Computed values

compound	space group	system	method	remark	result
dried a-SiO2 with strained, exposed Si sites and 1.4 free OH/nm²	-	reaction MoOCl4 → MoOCl4* (with its Mo=O added across a bond of the surface's Si, which opens), A = 1.45 nm², P = 10 Pa	transition-state theory on HSE06-D3(BJ)//r2SCAN+rVV10	r2SCAN+rVV10 missed its lab check on sticking probabilities; one patch of a glass that a learned potential made; the slab has a lower form; with estimated vibrations	log10 of the first-order rate constant for reaction of the adsorbed species, in s⁻¹, at 250 °C 7.3
bare (0001)-oriented Ru relative to (0001)-oriented β-Si3N4 with surface group densities of 6.0 nm⁻² for OH and 6.0 nm⁻² for NH	-	initial uptake of bis(ethylcyclopentadienyl)ruthenium after the inhibitor acetylacetone (enol) (100 Pa; a layer with a one-molecule gap in each cell wherever it stays), precursor pressure of 10 Pa	transition-state theory on optB88-vdW//r2SCAN+rVV10 (no better than guessing on published processes)	r2SCAN+rVV10 missed its lab check on sticking probabilities; first steps on ideal surfaces, not a film's selectivity; the slab has a lower form; this approach missed its lab check on selectivity; uptake on Ru(0001) may be too high	decimal log of the ratio of uptake rates on Ru(0001) and on OH-terminated Si3N4 at 150 °C 19.0; decimal log of the ratio of uptake rates on Ru(0001) and on OH-terminated Si3N4 at 250 °C 14.5; decimal log of the ratio of uptake rates on Ru(0001) and on OH-terminated Si3N4 at 350 °C 11.2
the 180° domain wall on (010) in polar orthorhombic (Pca21) Zr0.75Hf0.25O2	-	with the tetragonal pattern reversed and the polar layers in register, which is locally Pbca, cations ordered with one Hf in each 12-atom cell	LDA on r2SCAN+rVV10 geometries	not checked against measurements	EDW -29.6 mJ/m²; Eb for moving the whole wall by one step via oxygen crossing the cation plane 221.2 mJ/m²
the reaction Ta(HN(CH3)2)(NH)* → Ta(NH)* + HN(CH3)2* on N-terminated ε-TaN(10-11)	-	-	RPBE//rev-vdW-DF2	the barrier may be too low, as DFT didn't follow the whole path; the barrier may be far too high, as the path may not begin at the reactant's lowest pose	barrier height from the adsorbed reactant to the transition state 1.25 eV
amorphous HfO2 surface with an OH density of 6.7 nm⁻²	-	H2O adsorbed on a full inhibitor layer of hexamethyldisilazane (bound by SiMe3(NHSiMe3) + H* → SiC3H9* + SiC3H11N; 2.5 per nm²), slab cell with a surface area of 1.19 nm²	ωB97M-V//r2SCAN+rVV10	r2SCAN+rVV10 missed its lab check on layers' densities and losses; one patch of a glass that a learned potential made	adsorption energy for molecular (undissociated) adsorption, negative if favorable -1.02 eV
amorphous InGaZnO4 (a-InGaZnO4)	-	Ga atom (with a share of the trapped electrons; neighbours O at 1.85, 1.93 and 1.97 Å; nearest metal Zn at 2.42 Å; 1.53 Å from the defect) at an O vacancy (charge 0; the missing O was bonded to 1 Ga and 3 Zn; nearest metals Ga at 1.5 Å, Zn at 1.5 Å, Zn at 2.6 Å, Zn at 2.7 Å and Ga at 3.6 Å)	r2SCAN	not checked against measurements; a learned potential made the glass; with the core hole its sign may differ	initial-state Ga 1s core-level binding energy shift relative to the Ga average in the defect-free film 0.15 eV; Ga 1s binding energy shift in the initial-state approximation, relative to the same atom without the defect -0.01 eV
Ru(0001) (bare) versus SiOCH, represented by methylated amorphous SiO2 with 2.8 Si–CH3 and 1.4 OH per nm²	-	initial uptake of bis(cyclopentadienyl)ruthenium with no inhibitor, precursor pressure of 10 Pa	transition-state theory on rev-vdW-DF2//r2SCAN+rVV10 (no better than guessing on published processes)	this method missed its lab check on sticking probabilities; first steps on ideal surfaces, not a film's selectivity; one patch of a glass that a learned potential made; the slab may have a lower form; this approach missed its lab check on selectivity; uptake on Ru(0001) may be too high; uptake on SiOCH may be too low	log10 of the relative uptake rate on Ru(0001) versus SiOCH at 150 °C 22.7; log10 of the relative uptake rate on Ru(0001) versus SiOCH at 250 °C 18.3; log10 of the relative uptake rate on Ru(0001) versus SiOCH at 350 °C 15.5
Si2Cl6 on an initially clean (110) surface of InP	-	adsorbed as the whole molecule, 0.68 per square nanometre	r2SCAN+rVV10	this method missed its lab check; at best metastable, as a reacted form is lower in r2SCAN+rVV10	adsorption energy (negative if bound) -1.14 eV
dissociative attachment of a free electron to InFI (gas phase, products InF⁻ and I)	-	-	PBE0-D3(BJ)//ωB97X-D3(BJ)	not checked against measurements	Eth (thermochemical, 0 K) 0.57 eV
HfZrO4	Pc	N on O's site next to N on O's site, polar orthorhombic phase, Hf and Zr in alternate (001) planes, charge +4, at a 4-fold site of O, C1 symmetry	RPBE at r2SCAN's lattice	-	N–N bond length at the defect 1.134 Å
polar Pca2₁ phase of ZrO2 with 6.25 cat.% Sc and compensating vacancies on 1.56% of O sites	-	(111) thin film under -1% epitaxial strain, equal biaxial, one Zr30Sc2O63 SQS supercell, single-domain, Cartesian 1 along the longest lattice vector of the polar cell, 3 along +P with fluorite as the zero of polarization	LDA	not checked against measurements	C44 81 GPa; C55 90 GPa; C66 123 GPa
gas-phase reaction NbOCl3 → NbOCl2 + Cl	-	-	PBE0-D3(BJ)	not checked against measurements	enthalpy of reaction at 298 K 436.4 kJ/mol; ΔrS at 298 K, 1 bar 151 J/(mol K)
monoclinic (P21/c) ZrO2 with V on 12.5% of the cation sites and compensating vacancies on 3.12% of the cation sites	-	stress-free, one quasi-random Zr27V4O64 cell	LDA	not checked against measurements	shortest cell edge in the pseudocubic setting 5.048 Å; median of the three pseudocubic lattice parameters 5.113 Å; max(apc, bpc, cpc) 5.281 Å
bcc Mo Σ11 (113)[1-10] symmetric tilt grain boundary containing Ti	-	Γ = 1/0.99 atoms/nm²	r2SCAN	not checked against measurements	solute segregation energy at the fracture surface, lowest-energy site of both surfaces, relative to a substitutional site in bulk Mo (negative means attraction to the surface) -0.04 eV
reaction Rh(C2H4)2(Cp)* → Rh(cyclo[CCHCHCHCH])(C2H4)2* + H* on Si-terminated MnP-type RhSi(011) (axes b < a < c)	-	-	harmonic transition-state theory on RPBE//rev-vdW-DF2	the reactant is unbound in this method, so this means little	log10 of the forward rate coefficient in s⁻¹ at 200 °C 7.5; log10 of the forward rate coefficient in s⁻¹ at 300 °C 8.4; log10 of the forward rate coefficient in s⁻¹ at 400 °C 9.1
diamond cubic Si	Fd-3m	Ga on Si's site next to interstitial C, charge 0, spin 1/2, about C2v symmetry, nucleus: Si with 1 Ga at 2.32 Å and 3 Si at 2.33 to 2.34 Å, 3.51 Å from the atom with the most spin, mean of 2 alike	DD-PBE0 on HSE06 geometries	the isotropic part lacks core polarization	²⁹Si isotropic hf coupling (Axx + Ayy + Azz)/3 -40.0 MHz; axial spin-dipolar term b of the ²⁹Si A-tensor (A∥ = a_iso + 2b) -4.78 MHz
m-ZrO2(-111) hydroxylated with 4.5 bridging OH nm⁻²	-	reaction O-H* + Hf(OtBu)4 → O-Hf(OtBu)3* + tBuOH (Hf(OtBu)4 = tetrakis(tert-butoxo)hafnium), A = 1.33 nm², P = 10 Pa	transition-state theory on rev-vdW-DF2//r2SCAN+rVV10	this method missed its lab check on sticking probabilities; includes a rearrangement of the surface	Arrhenius activation energy at 250 °C, relative to the adsorbed state 0.31 eV; log10 of the first-order rate constant for reaction of the adsorbed species, in s⁻¹, at 250 °C 10.5
reaction Ru(CH2CHCHCH2)(PhEt)* → Ru(CH2CHCHCH2)* + PhEt* on Ru(10-11)	-	PhEt: ethylbenzene	harmonic transition-state theory on rev-vdW-DF2	this method missed its lab check on barriers; the barrier may be too low, as DFT didn't follow the whole path; the barrier may be far too high, as the path may not begin at the reactant's lowest pose	log10 of the forward rate coefficient in s⁻¹ at 200 °C 7.7; log10 of the forward rate coefficient in s⁻¹ at 300 °C 8.6; log10 of the forward rate coefficient in s⁻¹ at 400 °C 9.2; log10 of the reverse rate coefficient in s⁻¹ per surface site at 300 °C, for unit coverages of the reacting species 5.5; log10 of the probability of reaction per surface impingement from the gas at 300 °C 0.0
anatase TiO2	-	Cu substitutional on Ti, charge +1, spin 2, about Cs symmetry, nucleus: O with 2 Ti at 1.92 Å and 1 Cu at 1.96 Å, 1.96 Å from the atom with the most spin	r2SCAN on HSE06 geometries	a lower, rearranged state exists; the sign means little, as η is near 1	oxygen-17 quadrupole coupling constant (QCC) -3.79 MHz
the gas-phase dissociation ReO3Me → ReO2Me + O	-	-	ωB97M-V//ωB97X-D3(BJ)	not checked against measurements	D_0 6.35 eV
non-crystalline In–Ga–Zn oxide with [In]:[Ga]:[Zn] = 1:1:4	-	O atom (of a hydroxyl; neighbours Zn at 1.99 Å (which has 4 O), Zn at 2.04 Å (5 O), Zn at 2.14 Å (5 O); H at 0.984 Å; 0.98 Å from the defect) at interstitial H (charge +1; as a hydroxyl; nearest metals Zn at 2.3 Å, Zn at 2.4 Å, Zn at 2.4 Å, Zn at 2.6 Å and Zn at 2.7 Å)	LAK with a full core hole on r2SCAN geometries	such values missed their lab check; a learned potential made the glass; includes a lasting rearrangement of the glass	O K-edge absorption onset shift relative to the same atom without the defect 1.99 eV; O K-edge absorption centroid shift relative to the same atom without the defect 0.46 eV
Ni(111) with adsorbed AlH3	-	-	r2SCAN+rVV10//rev-vdW-DF2	the same calculation in rev-vdW-DF2 missed its lab check	adsorption energy E_ads (negative = bound) -2.78 eV; E_form (ref. Al(s), H2(g)) -1.24 eV
orthorhombic antipolar Hf0.5Zr0.5O2 (space group No. 61, Pbca) containing germanium on 6.25% of its cation sites	-	+3% biaxial strain relative to the polar phase's (001) plane, lowest-energy orientation for this phase, one Hf15Zr15Ge2O64 SQS cell	r2SCAN+rVV10	-	average effective coordination number of Ge 4.8; d_mean(Ge), bond length 1.902 Å; average effective coordination number of Hf 6.7; d_mean(Hf), bond length 2.154 Å; average effective coordination number of Zr 6.6; d_mean(Zr), bond length 2.166 Å
thermal ALD of Rh on Rh(111) from Rh(hfac)(CO)2, then O2, then NH3	-	doses: 10 Pa for 2 s then 100 Pa for 10 s then 100 Pa for 10 s, with 5 s purges, hfac: hexafluoroacetylacetonate	a mean-field microkinetic model on RPBE//rev-vdW-DF2 (worse than guessing on published processes)	this model missed its lab check; the model has no sink for the precursor's carbon, so any that stays limits growth; etching; that may be false, as this functional puts deposition too far uphill; the outcome rests on a by-product's vapour pressure, which is very unsure; etching may be this functional's error	net Rh deposition per ALD cycle at 400 °C -1.2 atoms/nm²